Simulation summary

ThLiSb (P4/nmm, #129) by r²SCAN → density 7.90 g/cm³, energy above competing phases 21 meV/atom, cohesive energy 4.15 eV/atom, states at Fermi level 0.65 per eV per atom
NbHf2N3 (P-3m1, #164) by r²SCAN → density 12.02 g/cm³, energy above competing phases 84 meV/atom, cohesive energy 7.23 eV/atom, states at Fermi level 0.32 per eV per atom
KLiSO4 (P63) by r²SCAN → density 2.40 g/cm³, energy above competing phases -7 meV/atom, cohesive energy 4.44 eV/atom [expt.: density 2.393 g/cm³ (293 K)]
Li6NdB3O9 (P21/c, #14) by r²SCAN → density 3.08 g/cm³, energy above competing phases 6 meV/atom
GaAgTeSe (Cc, #9) by r2SCAN+rVV10 → density 5.86 g/cm³, energy above competing phases 12 meV/atom, cohesive energy 3.25 eV/atom
Tl3LaCu2Te4 (C2/m) by r2SCAN+rVV10 → density 7.32 g/cm³, energy above competing phases 45 meV/atom, cohesive energy 3.58 eV/atom
SnAgF7 (Cm, #8) by r²SCAN → density 4.25 g/cm³, energy above competing phases 99 meV/atom, cohesive energy 3.24 eV/atom
Sc3SbO7 (R-3c, #167) by r²SCAN → density 4.56 g/cm³, energy above competing phases 152 meV/atom, cohesive energy 6.14 eV/atom
Pt2ScLi (Fm-3m, #225) by GGA-PBEsol → density 12.09 g/cm³, states at Fermi level 0.41 per eV per atom
ZnMgSi2O6 (R-3, #148) by r2SCAN+rVV10 → density 2.81 g/cm³, energy above competing phases 86 meV/atom, cohesive energy 5.75 eV/atom
InAuTa6 (Pm-3, #200) by r²SCAN → density 16.01 g/cm³, energy above competing phases 115 meV/atom, cohesive energy 6.68 eV/atom, states at Fermi level 1.31 per eV per atom
Cd2Pd2Ba (P4/nmm, #129) by r²SCAN → density 7.84 g/cm³, energy above competing phases 32 meV/atom, cohesive energy 2.98 eV/atom, states at Fermi level 0.34 per eV per atom